Computed values

Task: estimate the r²SCAN with HSE06 band edges result for a Sn substitutional on In in orthorhombic CuAuIn₂S₄ (space group No. 42) (at the allowed chemical potentials that minimize its formation energy).
Answer: formation energy at the VBM for charge state +1 -0.47 eV, formation energy at the VBM for charge state 0 0.89 eV and formation energy at the VBM for charge state -1 2.44 eV